Calculated properties

formula, symmetry, system, method, average nearest-neighbor distance [angstrom], film thickness t from the outermost nuclear positions [angstrom], smallest interatomic separation [angstrom]
L10 NiCu, P4/mmm, "(110) surface, 5.2 Å film", DFT (PBEsol), 2.440, 3.496, 2.420